Computed values

Task: estimate the r2SCAN+rVV10 result for MeOH adsorbed on Pt(111), with a quarter layer of O in fcc hollows (2×2) (molecular adsorption, coverage 0.94 nm⁻²).
Answer: shortest O_ads–Pt_surf bond distance 2.28 Å, shortest H···acceptor distance in an O-H···O hydrogen bond from the adsorbate 2.22 Å, largest change in d(C–O) from the free to the adsorbed molecule 0.022 Å, largest change in d(O–H) from the free to the adsorbed molecule 0.010 Å and largest change in d(C–H) from the free to the adsorbed molecule -0.004 Å